Simulation summary

With PBEsol, we obtain for Si on the N site (SiN) in zinc-blende boron nitride (1 in 27) (remark: doubtful: the moment doesn't fit the electron count, so bands are partly filled on this k-mesh) a net spin moment of the cell of 0.778 μB and a largest spin moment on one atom of 0.149 μB.
With PBEsol, we obtain for Cd on the Al site (CdAl) in La2ScAlO6 (space group R-3) (1 in 4) a net spin moment of the cell of 1 μB and a largest spin moment on one atom of 0.141 μB.
With r2SCAN+D3(BJ), we obtain for O on the F site (OF) (1-fold site) in tin(IV) fluoride (space group I4/mmm) (under +0.8% of biaxial strain in the (001) plane, 25% O) a net spin moment of the cell of 1 μB.
With RPBE, we obtain for neutral antisite Mg on the Sn sublattice (MgSn) in magnesium tin nitride (space group R3m) (28-atom cell) a net spin moment of the cell of 2 μB and a largest spin moment on one atom of 0.751 μB.
Calculations on a neutral vacancy (VC) in carbon (space group Fd-3m) (32-atom cell) with PBEsol yield a net spin moment of the cell of 2 μB and a largest spin moment on one atom of 0.167 μB.
Calculations on a neutral vacancy on the I sublattice (VI) in rubidium hexaiodoplatinate (space group Fm-3m) (36-atom cell) with HSE06 yield a net spin moment of the cell of 1 μB and a largest spin moment on one atom of 0.370 μB.
Calculations on a neutral vacancy on the In sublattice (VIn) in InGaO3 (space group R32) (40-atom cell) with PBE yield a net spin moment of the cell of 3 μB and a largest spin moment on one atom of 0.499 μB.
Calculations on a neutral vacancy on the Pb sublattice (VPb) in a sheet of PbCdTe2 (36-atom cell) with r²SCAN (remark: doubtful: the moment doesn't fit the electron count, so bands are partly filled on this k-mesh) yield a net spin moment of the cell of 1 μB and a largest spin moment on one atom of 0.122 μB.
With PBE+U, we obtain for the neutral O self-interstitial (O_i) in Ba2CoO4 (space group Pnma) (28-atom cell) (remark: not the ground state) a net spin moment of the cell of 18 μB and a largest spin moment on one atom of 3.160 μB.
With WC, we obtain for a neutral Ge vacancy (site 2 of 2) in Ge3Si3N8 (space group C2) (28-atom cell) a net spin moment of the cell of 4 μB and a largest spin moment on one atom of 0.581 μB.
With r2SCAN+D3(BJ), we obtain for Sb on the Te site (SbTe) (site 2 of 3) in Ga4Te3Se (space group P3m1) (1 in 12) (remark: doubtful: the moment doesn't fit the electron count, so bands are partly filled on this k-mesh) a net spin moment of the cell of 0.556 μB and a largest spin moment on one atom of 0.044 μB.
With PBE, we obtain for Ca substituting for Na (13-fold site) in Na2BaSi4 (space group Ima2) (1 in 8) (remark: doubtful) a net spin moment of the cell of 0.098 μB and a largest spin moment on one atom of 0.004 μB.
With PBEsol, we obtain for N on the O site (NO) in Al6O (space group R-3m) (1 in 4) (remark: doubtful) a net spin moment of the cell of 0.153 μB and a largest spin moment on one atom of 0.021 μB.
With PBEsol, we obtain for a neutral vacancy on the Sn sublattice (VSn) (site 3 of 3) in Sn3GeO8 (space group Pmmm) (24-atom cell) a net spin moment of the cell of 3.963 μB and a largest spin moment on one atom of 0.469 μB.
With revPBE, we obtain for Y on the Hf site (YHf) in t-hafnium oxide (1 in 8) a net spin moment of the cell of 0.997 μB and a largest spin moment on one atom of 0.080 μB.
Calculations on a neutral vacancy on the Si sublattice (VSi) in GeSiO4 (space group P-421m) (24-atom cell) with PBEsol+D3(BJ) (remark: doubtful: the moment doesn't fit the electron count, so bands are partly filled on this k-mesh) yield a net spin moment of the cell of 3.576 μB and a largest spin moment on one atom of 0.363 μB.